Ge at the Σ13 (510) symmetric tilt grain boundary about [001] in bcc Mo (areal solute density 1/0.76 nm⁻²) was studied in r²SCAN (remark: this method missed its lab check), where its min E_seg vs. substitutional solute in bulk Mo (E_seg < 0: segregation favored) equals -1.00 eV.